Simulation summary

Crystal  Space group  System  Theory  Remark  Result
a-WO3 surface (4.1 OH nm⁻²) representing the native oxide of tungsten  -  reaction SiMe3(NMe2) → SiMe3* + NMe2* (SiMe3(NMe2) = (dimethylamino)trimethylsilane), 1.46 nm² cell  optB88-vdW//r2SCAN+rVV10  not checked against measurements; one patch of a glass that a learned potential made  ΔE_rxn (separated reactants → adsorbed products, surface annealed) -1.33 eV
underdense amorphous InGaZnO4 of density 5.53 g/cm³  -  O atom (bonded to 1 In, 1 Ga and 1 Zn; 2.79 Å from the defect) at an O vacancy holding one H (charge -1; as H on metal; the missing O was bonded to 4 In; nearest metals In at 1.9 Å, In at 2.0 Å, In at 2.5 Å, In at 2.7 Å and Ga at 3.6 Å)  LAK on r2SCAN geometries  such values missed their lab check; a learned potential made the glass; metals trap two of the electrons, and in HSE06 such forms are almost never as stable as charge +1; includes a lasting rearrangement of the glass  NQCC C_Q for ¹⁷O 4.57 MHz
bare (100) face of TiN  -  (1-ethyl-1,4-cyclohexadiene)(ethylbenzene)ruthenium adsorbed on a full inhibitor layer of ethanol (bound by EtOH → C2H5O* + ½ H2; 6.7 per nm²), less one molecule per cell,, 1.78 nm² cell  optB88-vdW//r2SCAN+rVV10  not checked against measurements; its electronic state is in doubt  non-dissociative adsorption energy (negative if bound) -0.97 eV
surface reaction Nb(CH3)2_ads + H_ads → Nb(CH3)_ads + CH4_ads on Si-terminated NbSi2(10-12)  -  -  RPBE//rev-vdW-DF2  a bond is so stretched that an adsorbate may be little more than its pieces; the surface itself rearranges; the saddle is only one stage's, and another may be higher; the path may not begin at the reactant's pose; DFT didn't follow the whole path  activation energy E_a (reference: reactants adsorbed separately) 0.97 eV
single Au atom on freestanding 1T-HfSe2 monolayer with one Se vacancy in the top Se layer  -  -  RPBE on r2SCAN+rVV10 geometries  not checked against measurements  activation energy for passing through the sheet from above, starting from the landing site 3.25 eV; energy barrier for penetration through the sheet from below, measured from the landing site 0.78 eV
amorphous phase of In-Ga-Zn-O with 1:1:2 cation stoichiometry  -  Zn atom (neighbours O at 1.83, 1.85 and 1.99 Å; nearest metal Ga at 2.75 Å; 2.39 Å from the defect) at an O vacancy (charge +2; the missing O was bonded to 1 Ga and 2 Zn; nearest metals Zn at 2.4 Å, Zn at 2.5 Å, Ga at 3.0 Å, Zn at 3.6 Å and Zn at 3.6 Å)  HSE06 ΔSCF on r2SCAN geometries  not checked against measurements; a learned potential made the glass; without the cell's charged background, about 0.2 eV higher per unit of positive charge  Zn 2p chemical shift in binding energy, referenced to the average of all Zn sites in the defect-free film 0.82 eV
hexagonal CdS  -  arsenic substitutional on sulfur (As_{S})  HSE06  not checked against measurements  ZPL (e⁻ capture at q = 0) 1.22 eV; structural relaxation energy after a defect of charge 0 captures an electron 0.46 eV; mean energy of the phonons coupled to electron capture by a center of charge 0 23 meV; lower limit of the Huang-Rhys parameter for electron capture at q = 0 19.7; classical activation energy for non-radiative electron capture by a centre of charge 0 0.32 eV; emission peak energy for radiative electron capture in charge state 0 0.76 eV
Ni3In2S2  R-3m  r2SCAN structure  r2SCAN with spin–orbit coupling  -  areal ballistic conductance for transport normal to the (0001) plane 0.266 ×10¹⁵ S/m²; areal ballistic conductance for transport normal to the (10-10) plane 0.409 ×10¹⁵ S/m²; areal ballistic conductance for transport normal to the (11-20) plane 0.417 ×10¹⁵ S/m²; areal ballistic conductance for transport normal to the (10-11) plane 0.404 ×10¹⁵ S/m²
non-crystalline Si3N4 with 4.3 surface NH2 and 4.3 surface NH per square nanometer  -  reaction N-H* + MoCl5 → N-MoCl4* + HCl at a full inhibitor layer of butylamine (bound by BuNH2 → C4H11N*; 1.7 per nm²), 1.16 nm² cell, gas at 10 Pa  transition-state theory on optB88-vdW//r2SCAN+rVV10  not checked against measurements; an unconfirmed saddle; its edge-sharing tetrahedra may be unusually reactive; one patch of a glass that a learned potential made; the slab has a lower form; with estimated vibrations  Arrhenius activation energy of the reaction from the adsorbed state at 400 °C 0.46 eV; log10 of the forward rate constant from the adsorbed state (s⁻¹) at 400 °C 9.7; log10(k_rev/s⁻¹) at 400 °C 11.7; log10 of the reaction probability per impingement at T = 400 °C 0.0
Y in place of Hf at the 180° domain wall on (010) in polar orthorhombic (Pca21) HfO2  -  with the tetragonal pattern kept and the polar layers in register, at -1% biaxial strain across the polar axis, charge -1, defect at (0, 0, 0) of the non-polar parent's cell, one defect per 53 Å² of wall  r2SCAN+rVV10  not checked against measurements; the wall is held partway through a step, so it depends on the defects' spacing; uncorrected for its images' field, which can attract the wall  E_b to the domain wall (positive if attractive) 0.076 eV
wz-Ga0.75Sc0.25N with a cation-site La concentration of 2.08%  -  stress-free, one quasi-random Ga35Sc12LaN48 cell  HSE06  not checked against measurements  unit-cell parameter a 3.289 angstrom; lattice parameter c 5.222 angstrom
methylated a-SiO2 representing SiOCH, with surface densities of 2.8 nm⁻² for Si-CH3 and 1.4 nm⁻² for OH  -  reaction O-H* + Ru(cymene)(chd) → O-Ru(chd)(cymene·H)* (Ru(cymene)(chd) = (1,3-cyclohexadiene)(p-cymene)ruthenium) at a full inhibitor layer of bis(dimethylamino)dimethylsilane (bound by SiMe2(NMe2)2 + H* → SiC4H12N* + C2H7N; 0.7 per nm²), 1.45 nm² cell  optB88-vdW//r2SCAN+rVV10  not checked against measurements; one patch of a glass that a learned potential made; the slab may have a lower form  ΔE_rxn (separated reactants → adsorbed products) -0.18 eV
MoO2I* → MoOI* + O* on Mo(110)  -  -  optB88-vdW//rev-vdW-DF2  the same calculation in rev-vdW-DF2 missed its lab check; a bond is so stretched that an adsorbate may be little more than its pieces; the saddle has no imaginary mode on a rigid slab; an earlier saddle may be higher  energy barrier for the surface reaction from the adsorbed initial state 0.26 eV
dissociative electron attachment to gas-phase ReO2Br yielding ReO2⁻ + Br  -  -  B2GP-PLYP-D3(BJ)//ωB97X-D3(BJ)  not checked against measurements  0 K thermochemical limit for the reaction 1.94 eV
oxygen vacancy in amorphous In–Ga–Zn–O (In:Ga:Zn = 2:1:3)  -  162-atom sample no. 1  HSE06 + transition-state theory with r2SCAN prefactors  a learned potential made the glass; not checked against measurements; corrected for the glass's own relaxation  log D (base 10, D in cm²/s) for the +2 charge state at 100 °C -25.7; log D (base 10, D in cm²/s) for the +2 charge state at 200 °C -20.6; log D (base 10, D in cm²/s) for the +2 charge state at 300 °C -17.3; log D (base 10, D in cm²/s) for the +2 charge state at 400 °C -15.0
the gas-phase dissociation Li(O2CH) → Li + O2CH  -  -  B2GP-PLYP-D3(BJ)//ωB97X-D3(BJ)  not checked against measurements  bond dissociation energy at 0 K 5.43 eV
fully strained (unrelaxed in-plane) epitaxial Fe layer on Au(110)  -  -  r2SCAN+rVV10  this method missed its lab check on wetting; includes a change of the substrate itself; a form with a torn or sheared substrate is lower  per-atom energy of deposited monolayer 1 relative to the unstrained bulk metal (negative if the film wets the substrate) 0.74 eV; γ(1 ML/substrate) − γ(bare substrate), with μ_metal = E_bulk 1.00 J m⁻²; cohesive energy per atom of the first monolayer on the substrate, including film–substrate bonding, vs. free atoms (positive = bound) 4.14 eV; energy of the substrate-capped first monolayer relative to the uncapped overlayer, per film atom -0.20 eV
indium zinc oxide (amorphous, 2 In per 1 Zn)  -  O atom (bonded to 4 In; 2.81 Å from the defect) at interstitial H (charge -1; as a hydroxyl; nearest metals In at 2.5 Å, Zn at 2.6 Å, In at 2.7 Å, In at 2.9 Å and In at 2.9 Å)  r2SCAN  such values missed their lab check; a learned potential made the glass; it may ionize in a larger cell; metals trap two of the electrons, and in HSE06 such forms are almost never as stable as charge +1; includes a lasting rearrangement of the glass  NQCC C_Q for ¹⁷O 2.00 MHz; asymmetry parameter of the nuclear quadrupole interaction 0.74
amorphous phase of In-Ga-Zn-O with 4:2:3 cation stoichiometry  -  Ga atom (bonded to 5 O at 1.86 to 2.13 Å), defect-free, quenched sample 6  r2SCAN with semicore states  such values missed their lab check; a learned potential made the glass  gallium-71 quadrupolar coupling C_Q -20.4 MHz
amorphous Y2Si2O7  -  -  r2SCAN on r2SCAN+rVV10 cells  a learned potential made the glass  static dielectric constant 10.99; electronic dielectric constant 3.09
BuSH adsorbed on Si(100)-(2×1), with one Cl on each dimer atom  -  coverage 0.85 per nm², intact  ωB97M-V//r2SCAN+rVV10  not checked against measurements  adsorption energy, defined as E(adsorbate/surface) − E(surface) − E(free adsorbate) -0.39 eV
the gas-phase reaction AgCl(C2H4) → AgCl + C2H4  -  -  ωB97M(2)//PBE0-D3(BJ)  not checked against measurements  bond dissociation enthalpy at 298 K 116.5 kJ/mol
second transition state in the aqueous oxidation of the Si-Ge bond of SiH(GeH3)2-GeH3 (a cluster model of SiGe) by peracetic acid  -  3 further explicit waters, etchant at 1 mol/L, multistep oxidation; at this point: Ge-O forms, Si-Ge breaks, O-O breaks and 2 H transfers  ωB97M-V/SMD//B3LYP-D4  -  Wiberg bond order (WBO) of the silicon–germanium bond to the leaving group 0.76; intrinsic atomic orbital (IAO) charge on the Si center 0.50 e; partial charge on the leaving germanium from intrinsic atomic orbital analysis 0.19 e
amorphous gallium zinc oxide (Ga:Zn = 5:1 in atomic ratio) with interstitial hydrogen  -  mean over sites  r2SCAN  a learned potential made the glass; not checked against measurements  lowest single-hop barrier, charge +1, proton hopping to another O 0.67 eV; easiest single-hop barrier for hydrogen migration among the metal cations, charge state -1 0.80 eV; ΔE‡ of the lowest-barrier hop from H on metal to hydroxyl, defect charge -1 1.25 eV